DFT results

The reaction O-[C4H12NSi]* + Ru(EtCp)2 → O-Ru(EtCp)* + [C4H12NSi]EtCp (Ru(EtCp)2 = bis(ethylcyclopentadienyl)ruthenium) at a full inhibitor layer of bis(dimethylamino)dimethylsilane (bound by SiMe2(NMe2)2 + H* → SiC4H12N* + C2H7N; 2.1 per nm²), less one molecule per cell, on amorphous SiO2 with 4.1 OH per nm² (1.45 nm² cell) was studied in ωB97M-V//r²SCAN+rVV10 (remark: not checked against measurements; one patch of a glass that a learned potential made; the reference layer relaxed to a lower form; the slab has a lower form), where its reaction energy with the products still adsorbed, referenced to the separated reactants equals 2.41 eV and its reaction energy from the separated reactants to the separated products equals 3.51 eV.

the bond scission of adsorbed CH2C(O)CHCO that gives CHC(O)CHCO* and H* on cobalt (0001) was studied in RPBE//rev-vdW-DF2 (remark: not checked against measurements), where its energy of reaction with all species adsorbed separately equals 0.43 eV.

Within r²SCAN+rVV10, the reaction Hf(NMe2)4 → Hf(NMe2)3* + NMe2* (Hf(NMe2)4 = tetrakis(dimethylamido)hafnium) at a full inhibitor layer of butanethiol (bound by BuSH → C4H9S* + ½ H2; 5.4 per nm²), less one molecule per cell, on bare Pt(111) surface (1.67 nm² periodic slab model) (remark: not checked against measurements; a surface atom is drawn up, over an unknown barrier; the inhibitors move aside, over an unknown barrier) is found to have a reaction energy with the products still adsorbed, referenced to the separated reactants of 1.32 eV.

Within RPBE//rev-vdW-DF2, the elementary step HCN* → CN* + H* at the Co/Si-terminated (100) surface of CoSi (remark: not checked against measurements) is found to have an energy of reaction with all species adsorbed separately of 0.09 eV.

Within rev-vdW-DF2, the bond scission of adsorbed MoHF4 that gives MoF4* and H* on molybdenum (110) (remark: this method puts whole depositions too far uphill) is found to have an energy of reaction with all species adsorbed separately of -0.55 eV.

Within RPBE//rev-vdW-DF2, C2H6* → 2 CH3* on the Ru/Si-terminated (110) surface of CsCl-type RuSi (remark: not checked against measurements) is found to have an energy of reaction with all species adsorbed separately of 1.06 eV.

Within PBE0-D3(BJ) on r²SCAN+rVV10 geometries, the reaction Si-O + NH3 → Si-NH2 + H-O of one molecule with one Si-O bond in amorphous SiOₓ with x = 1.75 (modelled as Si40O70) (mean over 3 typical bonds) (remark: the same calculation in r2SCAN+rVV10 missed its lab check on reaction energies; the glass is a bond-switching model; at some sites the attacked bond doesn't fully break) is found to have a reaction energy ΔE referenced to the isolated molecule and the bare glass, negative if favorable of 1.10 eV.

The reaction [C5HF6O2]* + MoCl5 → Cl* + [C5HF6O2]MoCl4 at a full inhibitor layer of hexafluoroacetylacetone (enol) (bound by Hhfac + OH* → C5HO2F6* + H2O; 2.7 per nm²), less one molecule per cell, on amorphous Al2O3 with 7.2 OH per nm² (1.11 nm² cell) was studied in HSE06-D3(BJ)//r²SCAN+rVV10 (remark: not checked against measurements; one patch of a glass that a learned potential made; the separated products may be too high; the slab has a lower form), where its reaction energy from the separated reactants to the separated products equals 0.41 eV.

The reaction Si-N + HF → Si-F + H-N of one molecule with one Si-N bond in amorphous Si2N2O (at one 1.75 Å bond picked for a low transition state, with the attacked Si bonded to 4 N, and the leaving N to 3 Si at angles of 115° and 154° to the bond) was studied in r²SCAN+rVV10 (remark: this method missed its lab check on reaction energies; a learned potential made the glass; the attacked bond doesn't fully break), where its reaction energy ΔE referenced to the isolated molecule and the bare glass, negative if favorable equals -0.27 eV.

the reaction SiCl2CH3* → CH3* + SiCl2* on Si-terminated tetragonal WSi2(112) was studied in r²SCAN+rVV10//rev-vdW-DF2 (remark: not checked against measurements), where its energy of reaction with all species adsorbed separately equals -0.30 eV.

Within HSE06-D3(BJ)//r²SCAN+rVV10, the reaction PH2* + H* → PH* + H2(g) (elimination from an adsorbed fragment; the group's H leaves with the other site's H) at the two atoms of one dimer (Ge-PH2 and Ge-H) on Si(001)-(2×1) with all other surface sites capped by H (2.36 nm² simulation cell) (remark: not checked against measurements; the path's product lies well above the lowest) is found to have an E_rxn, adsorbed final state, no desorption of 2.13 eV.

Within rev-vdW-DF2, the fragmentation of Rh(211)-bound SiH2OC(CF3)(CHC(CF3)(O)) into SiH2 and hexafluoroacetylacetonate (hfac) adsorbates (hfac: hexafluoroacetylacetonate) (remark: not checked against measurements) is found to have an energy of reaction with all species adsorbed separately of -0.34 eV.